| Compound | Space group | Functional | Result |
|---|---|---|---|
| BiPtSe | P2<sub>1</sub>3, #198 | r2SCAN | superconducting pairing gap 0.090 meV; London penetration length 70 nm; coherence length 740 nm; γ (with electron-phonon mass enhancement) 5.0 mJ/(K² mol of formula units); Fermi-level density of states g(E<sub>F</sub>) summed over spin 0.48 per eV per atom; free-carrier plasma frequency 3.4 eV |
| La<sub>2</sub>YO<sub>3</sub> | P-3m1, #164 | r2SCAN | superconducting pairing gap 1.6 meV; relative spread of the superconducting gap 32 %; London penetration length 58 nm; coherence length 35 nm; γ (with electron-phonon mass enhancement) 13 mJ/(K² mol of formula units); Fermi-level density of states g(E<sub>F</sub>) summed over spin 0.48 per eV per atom |
| ε-tungsten semicarbide | - | r2SCAN | superconducting pairing gap 2.2 meV; relative spread of the superconducting gap 29 %; London penetration length 57 nm; coherence length 22 nm; γ (with electron-phonon mass enhancement) 8.1 mJ/(K² mol of formula units); Fermi-level density of states g(E<sub>F</sub>) summed over spin 0.54 per eV per atom |
| La<sub>2</sub>Ru<sub>2</sub>Zn<sub>3</sub> | C2/m, #12 | r2SCAN | superconducting pairing gap 0.40 meV; relative spread of the superconducting gap 85 %; London penetration length 91 nm; coherence length 100 nm; γ (with electron-phonon mass enhancement) 16 mJ/(K² mol of formula units); Fermi-level density of states g(E<sub>F</sub>) summed over spin 0.57 per eV per atom |
| ThRhSi<sub>3</sub> | I4mm, #107 | r2SCAN | superconducting pairing gap 0.097 meV; London penetration length 59 nm; coherence length 880 nm; γ (with electron-phonon mass enhancement) 5.3 mJ/(K² mol of formula units); Fermi-level density of states g(E<sub>F</sub>) summed over spin 0.32 per eV per atom; free-carrier plasma frequency 4.0 eV |
| Pd3S8 | R-3 | r2SCAN | superconducting pairing gap 0.10 meV; London penetration length 65 nm; coherence length 700 nm; γ (with electron-phonon mass enhancement) 14 mJ/(K² mol of formula units); Fermi-level density of states g(E<sub>F</sub>) summed over spin 0.37 per eV per atom; free-carrier plasma frequency 3.6 eV |
| pyrite-type copper ditelluride | - | r2SCAN | superconducting pairing gap 0.25 meV; relative spread of the superconducting gap 46 %; London penetration length 76 nm; coherence length 220 nm; γ (with electron-phonon mass enhancement) 6.6 mJ/(K² mol of formula units); Fermi-level density of states g(E<sub>F</sub>) summed over spin 0.57 per eV per atom |
| BaPdGe3 | I4mm | r2SCAN | superconducting pairing gap 0.12 meV; London penetration length 48 nm; coherence length 960 nm; γ (with electron-phonon mass enhancement) 5.8 mJ/(K² mol of formula units); Fermi-level density of states g(E<sub>F</sub>) summed over spin 0.34 per eV per atom; free-carrier plasma frequency 5.0 eV |
| ZrCu<sub>2</sub>Zn<sub>3</sub> | P6/mmm, #191 | r2SCAN | superconducting pairing gap 0.10 meV; London penetration length 53 nm; coherence length 840 nm; γ (with electron-phonon mass enhancement) 6.4 mJ/(K² mol of formula units); Fermi-level density of states g(E<sub>F</sub>) summed over spin 0.30 per eV per atom; free-carrier plasma frequency 4.6 eV |
| CaIn | Pm-3m, #221 | r2SCAN | superconducting pairing gap 0.11 meV; London penetration length 39 nm; coherence length 1200 nm; γ (with electron-phonon mass enhancement) 3.1 mJ/(K² mol of formula units); Fermi-level density of states g(E<sub>F</sub>) summed over spin 0.42 per eV per atom; free-carrier plasma frequency 6.4 eV |
| LaRu<sub>2</sub>GeN | Cmcm, #63 | r2SCAN | superconducting pairing gap 0.050 meV; London penetration length 68 nm; coherence length 1200 nm; γ (with electron-phonon mass enhancement) 7.6 mJ/(K² mol of formula units); Fermi-level density of states g(E<sub>F</sub>) summed over spin 0.47 per eV per atom; free-carrier plasma frequency 3.4 eV |
| LaPd<sub>2</sub>In | P6<sub>3</sub>/mmc, #194 | r2SCAN | superconducting pairing gap 0.021 meV; London penetration length 49 nm; coherence length 4500 nm; γ (with electron-phonon mass enhancement) 6.5 mJ/(K² mol of formula units); Fermi-level density of states g(E<sub>F</sub>) summed over spin 0.50 per eV per atom; free-carrier plasma frequency 4.8 eV |